BLYP predicts that Na3AgSb4Se7S (space group Cm) (remark: doubtful: it includes the strain energy of another functional's geometry) has an enthalpy of mixing ΔH_mix from the R3m end members Ag4Sb4Se7S and Na4Sb4Se7S of -2.563 meV/atom. r²SCAN+D3(BJ) gives NaAg3Sb4Se7S (space group R3m, #160) (remark: doubtful: it includes the strain energy of another functional's geometry) an enthalpy of mixing ΔH_mix from the R3m end members Ag4Sb4Se7S and Na4Sb4Se7S of 7.448 meV/atom. GGA-PBEsol predicts that Na2Ag2Sb4Se7S (space group Cm, #8) has an enthalpy of mixing ΔH_mix from the R3m end members Ag4Sb4Se7S and Na4Sb4Se7S of 13.78 meV/atom.